orthorhombic BaCaS4Si [Pnma] by an estimate of Eu²⁺'s light (r2SCAN+U ΔSCF and a learned potential's force constants) → estimated energy difference between the Eu(II) absorption and emission maxima 0.43 eV, estimated spectral width of the luminescence band of divalent europium at room temperature 256 meV
cubic B7Na3O12 [I-43d] by an estimate of Eu²⁺'s light (r2SCAN+U ΔSCF and a learned potential's force constants) → estimated energy difference between the Eu(II) absorption and emission maxima 0.32 eV, estimated spectral width of the luminescence band of divalent europium at room temperature 239 meV